Simulation summary

DFT-PBE predicts that EuB3C3 (space group Pm-3n) has a magnetization M of 0.91 μ_B/atom.

DFT-r2SCAN gives La3Mn4Al4 (space group #139) a magnetization M of 0.00 μ_B/atom.

r2SCAN+rVV10 gives orthorhombic LaFeO3 (space group Pnma) a magnetization M of 0.00 μ_B/atom. In experiments on LaFeO3 (Pnma), the saturation moment per atom is 0.0088 μB (orthorhombic perovskite, single crystal, in a saturating field, weak ferromagnetic moment of canted antiferromagnet).

DFT-PBE gives Cr2S15 (space group #146) a magnetization M of 0.00 μ_B/atom.

r2SCAN+rVV10 gives CuAu-I ordered InGaAs2 (space group P-4m2) a magnetization M of 0.00 μ_B/atom.

DFT-r2SCAN gives AuIn2 (space group I4/mmm) a magnetization M of 0.00 μ_B/atom.

DFT-r2SCAN predicts that Nb2O5 (space group Cmm2) has a magnetization M of 0.00 μ_B/atom.

DFT-r2SCAN gives EuOs4Si4 (space group #139) a magnetization M of 0.68 μ_B/atom.

DFT-HSE06 predicts that BPO4 (space group Cc) has a magnetization M of 0.00 μ_B/atom.

r2SCAN+rVV10 predicts that NiTa3S6 (space group #182) has a magnetization M of 0.00 μ_B/atom.

DFT-r2SCAN predicts that AgC4N3 (space group #46) has a magnetization M of 0.00 μ_B/atom.

DFT-PBE gives CeRe4P2 (space group Cmmm) a magnetization M of 0.00 μ_B/atom.

DFT-PBE gives monoclinic KClO3 a magnetization M of 0.00 μ_B/atom.

r2SCAN+rVV10 gives MgMn4Te5 (space group P63/mmc) a magnetization M of 0.00 μ_B/atom.

DFT-PBE predicts that SrYMnH6 (space group #129) has a magnetization M of 0.00 μ_B/atom.

DFT-r2SCAN gives Fe5Be2P (space group #139) a magnetization M of 1.42 μ_B/atom.

DFT-r2SCAN gives Na2Cu5S5 (space group #156) a magnetization M of 0.00 μ_B/atom.

DFT-HSE06 gives Mg4Fe2TiO8 (space group #139) a magnetization M of 0.00 μ_B/atom.

r2SCAN+U predicts that CrMoO4 (space group #7) has a magnetization M of 0.67 μ_B/atom.

DFT-r2SCAN gives CsKCdO2 (space group #15) a magnetization M of 0.00 μ_B/atom.

DFT-r2SCAN predicts that Sc2TiO2S2 (space group #194) has a magnetization M of 0.00 μ_B/atom.

PBE+D3 predicts that Si2N2H3Cl13 (space group #1) has a magnetization M of 0.00 μ_B/atom.

DFT-PBE predicts that BaSr2Au2Sb2 (space group #71) has a magnetization M of 0.00 μ_B/atom.

r2SCAN+rVV10 gives B2TeSe2 (space group #63) a magnetization M of 0.00 μ_B/atom.